Calculated properties

According to SevenNet-l3i5 (machine-learned potential), triclinic Br2I4InK2Sc (P-1, #2) has a formation energy of -1.42 eV/atom.
At the HSE06 hybrid DFT level, monoclinic BaCd2Pb3S6 (C2/m, #12) shows a theoretical band gap of 1.77 eV.
According to DFT (PBEsol), GaAl4As5 (I-4m2) has a static dielectric constant of 12.3.
At the optB86b-vdW level, NiAs-type ScTe (P63/mmc) (+3% uniaxial strain along [11-20]) shows a density of states within about 0.2 eV of the Fermi level of 0.886 states/eV per atom.
According to HSE06 hybrid DFT, orthorhombic ClH4K5 (Immm, #71) (remark: without LO-TO splitting) has a highest zone-center phonon frequency of 728 cm-1.
According to AM05, cubic InOSr3 (Pm-3m, #221) (under biaxial strain of -1% in the (001) plane) has a volume of 27.5 Å³/atom.
At the HSE12s level, Ba3CoO6 (C2/m) (on the lattice of Ba3IrO6) shows a largest spin moment on one atom of 2.222 μB.
At the DFT (PBEsol) level, rhombohedral LaLiS2 (R3m, #160) shows a hole mass (harmonic mean over directions) of 0.773 m_e.